Simulation summary

When the (Bi_Si–v_Si) defect complex in silicon (Si) (charge +1, spin 1, about Cs symmetry, nucleus: Si with 3 Si at 2.34 to 2.37 Å and 1 Bi at 2.77 Å, 4.52 Å from the atom with the most spin) is calculated with DD-PBE0 on HSE06 geometries (remark: the ground state is unsure), the net spin within the atom's Voronoi cell is 0.033 electrons. We ran r²SCAN on the point defect Cl_O in baddeleyite (zirconium dioxide) (O site (3 × Zr, 2.05–2.16 Å), q = +3) (remark: such values missed their lab check; metastable, as the same atoms form a lower defect) and found that its defect-induced change in the 1s binding energy of one oxygen atom 3.0 Å from the center of the defect (initial-state model, relative to the perfect crystal) is 0.47 eV, its defect-induced change in the 1s binding energy of one oxygen atom 3.2 Å from the center of the defect (initial-state model, relative to the perfect crystal) is 0.40 eV, its initial-state O 1s core-level binding-energy shift relative to the perfect crystal (single atom 3.4 Å from the defect center, lower value of the 2 inequivalent sites at that distance) is 0.41 eV, its initial-state chemical shift of the oxygen 1s binding energy, referenced to the perfect lattice, for the atom with the higher value of 2 distinct kinds lying 3.4 Å from the centre of the defect is 0.76 eV, its defect-induced change in the 1s binding energy of one oxygen atom 3.5 Å from the center of the defect (initial-state model, relative to the perfect crystal) is 0.51 eV and its defect-induced change in the 1s binding energy of one oxygen atom 4.2 Å from the center of the defect (initial-state model, relative to the perfect crystal) is 0.89 eV. We ran r²SCAN on interstitial oxygen near the interface between HfO2 and Si(001) (0.5 Å into the amorphous HfO2 from interface 1, the upper (001) face of Si against HfO2, bonded to 1 Hf + 2 Si at charge 0, bonded to 1 Hf + 1 Si at charge -2, Fermi level at the VBM of Si, against O2 molecules) (remark: one site in one model; the defect moves or rebonds away from this site; not converged with the cell's size; not checked against measurements) and found that its formation energy of the defect with charge q = 0 is -4.43 eV. When the gas-phase ion-pair formation e⁻ + TeCl(OtBu) → Te(OtBu)⁺ + Cl⁻ + e⁻ is calculated with ωB97M-V//ωB97X-D3(BJ) (remark: not checked against measurements), the thermodynamic threshold (T = 0 K) is 7.10 eV. We ran LDA on PBEsol geometries on amorphous Ta36Ti54N10 (melt-quenched) (remark: a learned potential made the glass) and found that its DOS at the Fermi level is 1.1 states/(eV atom). We ran RPBE//rev-vdW-DF2 on the reaction Ni(Me-amd)2* → Ni(Me-amd)* + Me-amd* on Ni/Si-terminated NiSi(111) precovered with 5.2 Cl per nm² (1.54 nm² cell, Me-amd: N,N'-dimethylacetamidinate) (remark: the saddle has no imaginary mode on a rigid slab; the surface itself rearranges; the layer rearranges into a higher form than its reference, and a lower one may exist; the search may have missed a lower arrangement of the layer) and found that its transition-state energy referenced to the vapour-phase reactant is -0.50 eV and its transition-state destabilization relative to the clean surface, both energies referenced to the gas (positive = less stable) is 1.70 eV. We ran r²SCAN on the substitutional-interstitial Ti-O pair (Ti on the Co site) in cobalt (Co) (space group Fm-3m) (supercell of 108 sites, pair distance 1.83 Å, 3 shared host neighbours, O with 3 neighbouring Co) and found that its relaxation volume difference ΔΩ_rel (pair minus sum of isolated defects) is 1.1 Å^3, its maximum host-atom displacement is 0.36 Å, its net Bader charge of titanium is 1.46 e, its nearest Ti–Co separation is 2.52 Å, its Ti off-site displacement is 0.05 Å and its net Bader charge of oxygen is -1.10 e. When the (S_O–Sn_Hf) defect complex in monoclinic hafnia (space group P21/c) (charge -1, spin 1/2, on the O site with 3 Hf at a mean 2.08 Å, about C1 symmetry, nucleus: Hf with 7 O at 2.06 to 2.20 Å, 3.88 Å from the atom with the most spin) is calculated with DD-PBE0 on HSE06 geometries (remark: this charge is never the stable one; the isotropic part lacks core polarization), the Hf-177 isotropic HFCC is 11.9 MHz and the dipolar ¹⁷⁷Hf hyperfine coupling constant T (A∥ = a_iso + 2T) is 0.99 MHz. When a free-standing rutile (P42/mnm) SnO2(100) slab with 6 cation layers (2×1 supercell, 2 NH3 adsorbed on each surface per 30 Å² cell) is calculated with PBEsol on r²SCAN+rVV10 geometries (remark: not checked against measurements; sensitive to the arrangement of H), the absolute vacuum-level difference between the two surfaces is 0.02 eV. When the aqueous conversion of [Ba(C4H4O6)(H2O)6] (capped square antiprismatic, singlet, ligand bound by 2 alcohol OH and 1 carboxyl O, protonated at coordinated alcohol O ×2) to [Ba(C4H4O6)(H2O)6] (tricapped trigonal prismatic, singlet, ligand bound by 2 alcohol OH and 1 carboxyl O, protonated at coordinated alcohol O ×2) (ligand, in any protonation state: L-tartrate) is calculated with ωB97M-V/SMD//B3LYP-D4 with 12 explicit outer waters and a learned potential's vibrations (remark: not checked against measurements; unsure by about 10 kJ/mol), the ΔG° at 25 °C is 2.0 kJ mol⁻¹. We ran GGA-PBEsol on the band of the rock of CH3 bonded to Si (mixed with the antisymmetric Si-C stretch of CH3 bonded to Si; the 2nd highest in wavenumber of 3 such; 2 modes per cell) at the reacting site after the step SiMe3(NMe2) → SiMe3* + NMe2* on bare GaAs(110) (cell area 1.4 nm²) (remark: not checked against measurements; the product may have lower forms; rough, from few k-points) and found that its in-plane IR intensity per cell (x + y) is 24 km/mol. When an MFM capacitor at V = 0 (film: Pca21 HfO2 (001), both electrodes: W (110)) (8 cation planes thick, bcc W strained to fit the film, abrupt single-domain model, polarization counted from cubic fluorite, with 1/2 O added and 1/2 H added for each outermost cation at its top interface, polarized away from the top interface, planes counted from the interface that the polarization points away from) is calculated with r²SCAN+rVV10 (remark: not checked against measurements), the electronic density of states D(E_F) in cation layer 1 is 0.033 per eV per cation, the electronic density of states D(E_F) in cation layer 2 is 0.0020 per eV per cation, the electronic density of states D(E_F) in cation layer 3 is 0.00012 per eV per cation, the electronic density of states D(E_F) in cation layer 4 is 1.1e-05 per eV per cation, the electronic density of states D(E_F) in cation layer 5 is 5.3e-05 per eV per cation and the electronic density of states D(E_F) in cation layer 6 is 0.00063 per eV per cation. We ran r²SCAN on an O atom (bonded to 4 Zn; 3.31 Å from the defect) at an O vacancy (charge 0; the missing O was bonded to 1 In and 3 Zn; nearest metals Zn at 1.5 Å, Zn at 2.0 Å, Zn at 2.4 Å, In at 2.5 Å and Zn at 3.1 Å) in amorphous indium zinc oxide with an atomic In:Zn ratio of 1:5 (remark: such values missed their lab check; a learned potential made the glass) and found that its ¹⁷O C_Q is 2.68 MHz and its asymmetry parameter η of the electric field gradient tensor is 0.76. When Cu2Al3 (space group P-3m1) is calculated with RPBE on rescaled r²SCAN geometries (remark: not checked against measurements), the bulk ballistic G/A along [0001] (T = 300 K) is 0.614 ×10¹⁵ S/m². We ran ωB97M-V/SMD//B3LYP-D4 on Zr–O scission in ZrO2 by NH2OH(aq) (attacking atom: O, cluster model: Zr(OH)3-OZr(OH)3) (3 additional explicit H₂O, etchant at 1 mol L⁻¹, path starting with binding of the new group at the metal center) (remark: this method missed its lab check; includes the metal's uptake of water; the metal may hold too few waters; forms with a further bridge, which can be much lower, were left out) and found that its electronic energy of the reactant complex relative to the isolated reactants is -129.9 kJ mol⁻¹, its ΔE_el(separated reactants → TS1, Zr–O formation + H transfer) is -130.3 kJ mol⁻¹, its INT electronic energy vs. separated reactants (non-water ligand added to metal, target bond unbroken) is -169.5 kJ mol⁻¹, its relative electronic energy of TS2 (Zr-O scission, separated reactants as zero) is -115.2 kJ mol⁻¹ and its E_el(product complex) − E_el(separated reactants) is -138.7 kJ mol⁻¹. When solid Co(C13H19N2)2 (C13H19N2 has SMILES CC(C)N=c1cccccc1[N-]C(C)C) (molecular crystal, sp. gr. P-1, Z(primitive) = 2) is calculated with r²SCAN+rVV10//rev-vdW-DF2 (remark: the same calculation in rev-vdW-DF2 missed its lab check on differences between like compounds), the static sublimation energy without vibrational contributions is 168.5 kJ mol⁻¹ and the ΔH_sub(298 K) estimated as ΔE_static − 2RT is 163.5 kJ mol⁻¹.